hydroxylated (101) face of α-cristobalite SiO2 with 4.9 OH nm⁻² present as single silanols, band of the Hf-O stretch of OH bonded to Hf (mixed with the bend of OH bonded to Hf; one mode per cell) at the reacting site before the step O-HfCl(OH)2* + H2O → O-Hf(OH)3* + HCl (earlier: HfCl4 binds at O-H and loses Cl as HCl, then H2O replaces the grafted group's Cl with OH, releasing HCl (twice)), 1.6 nm² cell by r²SCAN+rVV10 (remark: not checked against measurements) => per-cell infrared absorption intensity for light polarized normal to the surface 3.7 km/mol
Si(110) surface with all other sites capped by H, band of the wag of AsH2 bonded to Si (one mode per cell) at the reacting site after the step AsH3(g) → AsH2* + H* (at two bonded surface atoms (bare Si and bare Si)), 1.3 nm² cell by PBEsol (remark: not checked against measurements; the product may have lower forms) => per-cell infrared absorption intensity for light polarized normal to the surface 3.3 km/mol